Simulation summary

Q: What does r²SCAN give for K1 La1 Ni4 Si4 (#123)?
A: The volume is 17.7 Å³/atom.

Task: estimate the HSE result for YAsO3 (Pnma).
Answer: calculated least direct gap 4.24 eV, density 5.10 g/cm³ and energy above competing phases 85 meV/atom

Q: What does r²SCAN give for the (311) surface of ZrW2 (Fd-3m)?
A: The surface energy is 3.11 J/m2.

Task: estimate the r²SCAN result for InAl4N5 (P21).
Answer: density 4.32 g/cm³, energy above competing phases 31 meV/atom and cohesive energy 5.37 eV/atom

Task: estimate the r2SCAN+rVV10 result for the (110) facet of Hg1 S4 Zn3 (#215) (remark: on (110), O next to Zn, H to S).
Answer: barrier to splitting adsorbed H2O in the try's functional 0.77 eV, transition-state energy for splitting H2O in the try's functional -0.31 eV and energy of H2O's fragments side by side in the try's functional -1.12 eV

Task: estimate the PBEsol, at the ground state's structure result for Ba2 F3 Lu1 O6 Si2 (#123).
Answer: estimated depth of Ce³⁺'s 5d level below the conduction band 0.12 eV

Task: estimate the r²SCAN result for Cr1 Fe2 Pd4 (#12).
Answer: volume 14.2 Å³/atom

Q: What does r²SCAN give for S3 Se3 Zr2 (#11)?
A: The net magnetic moment is 0.00 μB/atom.

Q: What does a learned potential, on slabs that it relaxed and DFT didn't give for Cu3 O19 Ta7 (#176)?
A: The mean surface energy of the equilibrium shape, from slabs that a learned potential relaxed and DFT didn't is 1.47 J/m², the share of the equilibrium shape on its main form of face, from slabs that a learned potential relaxed and DFT didn't is 30 %, the flatness of the equilibrium shape, from slabs that a learned potential relaxed and DFT didn't is 1, the elongation of the equilibrium shape, from slabs that a learned potential relaxed and DFT didn't is 1.38 and the sphericity of the equilibrium shape, from slabs that a learned potential relaxed and DFT didn't is 0.94.

Q: What does r²SCAN give for Ba2 Ca3 N6 Si2 (#2)?
A: The shear modulus is 31 GPa and the Young's modulus is 81 GPa.

Task: estimate the r2SCAN+U result for Ba3 Cu3 O12 Sc4 (#140).
Answer: volume 13.5 Å³/atom

Q: What does r²SCAN give for the (110) facet of chalcopyrite zinc tin arsenide (remark: on (110), O next to Sn, H to As)?
A: The barrier to splitting gaseous H2O in r2SCAN is 0.01 eV, the barrier to splitting adsorbed H2O in r2SCAN is 0.81 eV, the transition-state energy for splitting H2O in r2SCAN is 0.01 eV and the energy of H2O's fragments side by side in r2SCAN is -0.77 eV.

Task: estimate the r2SCAN+rVV10 result for the (10-10) surface of CaAl3 (P63/mmc).
Answer: work function 3.14 eV

Task: estimate the r2SCAN+rVV10 result for Gd2 O5 Zr1 (#63).
Answer: volume 16.1 Å³/atom

Q: What does HSE06+D3 give for Cu1 Ge1 Li1 S4 Zn1 (#82)?
A: The net magnetic moment is 0.00 μB/atom.

Q: What does r²SCAN give for Hf3 Mg1 Na1 Zr1 (#164)?
A: The density is 7.78 g/cm³, the energy above competing phases is 61 meV/atom, the cohesive energy is 4.54 eV/atom and the states at Fermi level is 0.65 per eV per atom.

Task: estimate the r²SCAN result for Cu1 Ge1 Ni7 Si3 (#6).
Answer: net magnetic moment 0.00 μB/atom

Q: What does HSE give for Al1 Cr2 Ga1 O6 (#146)?
A: The volume is 9.4 Å³/atom.

Task: estimate the r²SCAN result for Ge2 N4 Ti3 (#164).
Answer: net magnetic moment 0.00 μB/atom

Task: estimate the DD-r2SCANH with spin-orbit coupling result for TlGaSe2 (I4/mcm).
Answer: excess of the least direct gap over the band gap by DD-r2SCANH 0.00 eV

Task: estimate the r²SCAN result for Na1 O8 Ti5 (#12).
Answer: formation energy -2.97 eV/atom

Q: What does r2SCAN+rVV10 give for the (011̄2) facet of Ba1 O2 Y1 (#166) (remark: perhaps lowered by a distortion)?
A: The surface energy is 1.24 J/m2.

Task: estimate the r²SCAN result for ThCu2As2 (P-3m1).
Answer: volume 19.8 Å³/atom

Q: What does r²SCAN give for the (001) facet of Ag1 Au1 Pt4 (#8)?
A: The surface energy is 1.10 J/m2.

Q: What does HSE06, as a correction to r2SCAN+rVV10 give for the (110) facet of Al1 La3 O6 (#36)?
A: The ionisation energy by HSE06 is 5.60 eV and the electron affinity by HSE06 is -0.22 eV.

Task: estimate the r2SCAN+D4 result for the (001) facet of Mo1 Nb1 S2 Sb3 Se2 (#2).
Answer: work function 4.79 eV

Task: estimate the r2SCAN+rVV10 result for Al1 Ga1 Mo1 (#38).
Answer: bulk modulus 165 GPa

Q: What does r²SCAN give for the (101̄) facet of B6 Ba3 Ca2 N12 Na2 Sr3 (#2)?
A: The surface energy is 1.03 J/m2.

Q: What does r²SCAN give for Ir1 Ti2 (#139)?
A: The bulk modulus is 194 GPa.

Q: What does a learned potential, on a structure that the potential relaxed and DFT didn't give for N18 Na2 Ti15 (#162)?
A: The volume by a learned potential, on a structure that it relaxed and DFT didn't is 10.27 Å³ per atom, the formation energy by a learned potential, on a structure that it relaxed and DFT didn't is -1.546 eV per atom and the energy above rivals by a learned potential, on a structure that it relaxed and DFT didn't is 37 meV per atom.

Q: What does HSE give for O8 Si3 Sr2 (#14)?
A: The calculated least direct gap is 6.29 eV, the calculated band gap with spin-orbit coupling is 6.29 eV, the density is 3.46 g/cm³ and the energy above competing phases is 23 meV/atom.

Q: What does r²SCAN give for Cu1 N1 Sc3 Zn2 (#129)?
A: The density is 5.28 g/cm³, the energy above competing phases is 123 meV/atom, the cohesive energy is 4.15 eV/atom and the states at Fermi level is 0.48 per eV per atom.